DFT results

r²SCAN+rVV10 run on Fe4Br2Cl13 (P1, #1) finished: mass per unit volume = 2.98 g/cm^3, energy relative to the most stable decomposition products = 32 meV/atom, cohesive energy = 3.04 eV/atom, DOS(EF) = 0.04 per eV per atom
r²SCAN+U run on FeIrO4 (I41md, #109) finished: mass per unit volume = 8.17 g/cm^3, DOS(EF) = 0.16 per eV per atom
r²SCAN run on Ni3S2 (P21/m) finished: mass per unit volume = 5.59 g/cm^3, energy relative to the most stable decomposition products = 147 meV/atom, DOS(EF) = 0.54 per eV per atom [lab value: Ni3S2 (heazlewoodite, R32): density 5.82 g/cm³]
r²SCAN run on Na4HgCd2Zn (P-4m2, #115), spin polarisation off finished: mass per unit volume = 5.32 g/cm^3, cohesive energy = 1.13 eV/atom, DOS(EF) = 0.39 per eV per atom
r²SCAN run on RuSeS (Pmn21) finished: mass per unit volume = 6.96 g/cm^3, energy relative to the most stable decomposition products = 44 meV/atom, cohesive energy = 4.50 eV/atom
PBE run on CeFeGe3 (I4mm, #107) finished: mass per unit volume = 7.49 g/cm^3, energy relative to the most stable decomposition products = -28 meV/atom, cohesive energy = 4.60 eV/atom, DOS(EF) = 0.88 per eV per atom
r²SCAN run on TlCr2V3S8 (Cm, #8) finished: mass per unit volume = 4.61 g/cm^3, energy relative to the most stable decomposition products = 4 meV/atom, cohesive energy = 4.44 eV/atom
r²SCAN+U run on FeO (Cmcm, #63) finished: mass per unit volume = 5.82 g/cm^3, energy relative to the most stable decomposition products = 94 meV/atom [lab value: FeO (Fm-3m): density 5.721 g/cm³]
r²SCAN run on MgI2O8 (P-1, #2) finished: mass per unit volume = 4.98 g/cm^3, cohesive energy = 3.04 eV/atom
r²SCAN+rVV10 run on CsVS2 (Immm, #71), spin polarisation off finished: mass per unit volume = 3.55 g/cm^3, cohesive energy = 4.31 eV/atom
r²SCAN+U+rVV10 run on Cs2Cr2Cl5F (C2) finished: mass per unit volume = 3.60 g/cm^3, energy relative to the most stable decomposition products = 26 meV/atom
r²SCAN+U run on K2MnAuBr6 (P21/c, #14) finished: mass per unit volume = 4.41 g/cm^3
r²SCAN+rVV10 run on TlAuCl2 (Pnma, #62) finished: mass per unit volume = 7.34 g/cm^3, cohesive energy = 2.97 eV/atom
r²SCAN run on LiCu3O4 (Pm-3n, #223) finished: mass per unit volume = 5.71 g/cm^3, energy relative to the most stable decomposition products = 44 meV/atom, cohesive energy = 4.06 eV/atom, DOS(EF) = 0.29 per eV per atom
r²SCAN run on CsGaO2 (Cmce) finished: mass per unit volume = 5.06 g/cm^3, energy relative to the most stable decomposition products = -134 meV/atom, cohesive energy = 4.30 eV/atom
r²SCAN run on Na3Sb5O13 (R3m, #160) finished: mass per unit volume = 5.36 g/cm^3, energy relative to the most stable decomposition products = 11 meV/atom, cohesive energy = 4.21 eV/atom
PBE run on Cu2MgSiS4 (Pmn21, #31) finished: mass per unit volume = 3.35 g/cm^3, energy relative to the most stable decomposition products = -1 meV/atom, cohesive energy = 3.88 eV/atom [lab value: density 3.392 g/cm³ (orthorhombic, from X-ray cell)]
r²SCAN run on ZnFe4N5 (I-4, #82) finished: mass per unit volume = 5.47 g/cm^3, energy relative to the most stable decomposition products = 43 meV/atom, cohesive energy = 4.49 eV/atom, DOS(EF) = 0.34 per eV per atom
r²SCAN+U run on CuFe2O3 (R3m, #160) finished: mass per unit volume = 5.51 g/cm^3, energy relative to the most stable decomposition products = 150 meV/atom
PBE run on ScTiSn (P63/mmc) finished: mass per unit volume = 5.73 g/cm^3, energy relative to the most stable decomposition products = 126 meV/atom, cohesive energy = 4.58 eV/atom, DOS(EF) = 1.23 per eV per atom
r²SCAN+rVV10 run on MnPdGa (P63/mmc) finished: mass per unit volume = 8.68 g/cm^3, energy relative to the most stable decomposition products = -26 meV/atom, cohesive energy = 4.16 eV/atom, DOS(EF) = 0.31 per eV per atom
r²SCAN+rVV10 run on Rb2HfOF4 (C2/m, #12) finished: mass per unit volume = 5.32 g/cm^3, energy relative to the most stable decomposition products = -26 meV/atom, cohesive energy = 5.43 eV/atom
r²SCAN+U run on γ-MnO(OH) (P21/c) finished: mass per unit volume = 4.28 g/cm^3 [lab value: density 4.38 g/cm³ (manganite, single crystal, calculated from X-ray cell)]
r²SCAN run on Li2Ca (Fd-3m, #227) finished: mass per unit volume = 1.05 g/cm^3, energy relative to the most stable decomposition products = -18 meV/atom, cohesive energy = 1.77 eV/atom, DOS(EF) = 0.72 per eV per atom